First-principles data

Crystal; Symmetry; Method; Result
orthorhombic Zn3Er; Pnma, no. 62; r²SCAN; "d_NN(Zn–Zn) 2.54 Å; shortest Er–Zn bond length 2.94 Å"
cubic OsBa2O6; Fm-3m, no. 225; r²SCAN; K_0 64 GPa
monoclinic Cs3NaPt2(CN)8·3H2O; C2/c, no. 15; r2SCAN+rVV10; theoretical band gap 2.3 eV
monoclinic CrGaF4; C2/c, no. 15; r2SCAN+U shifted to the HSE06 gap; "theoretical offset of the absorption onset above the band gap 0.46 eV; absorption threshold for vertical transitions at α = 10 μm⁻¹ 3.71 eV; coefficient of direct absorption for 589 nm light 0.00 per μm; theoretical maximum power conversion efficiency of a 0.5 μm thick solar cell from direct absorption 5.5 %"